B20 cobalt monogermanide (space group P213, No. 198); r2SCAN; volume per atom: 12 Å³/atom
Mg2InSbO6 (space group R3); r2SCAN; volume per atom: 11 Å³/atom